First-principles data

Na₂ICl₃ in R3̄m | r²SCAN | net magnetic moment μ: 0.00 μB per atom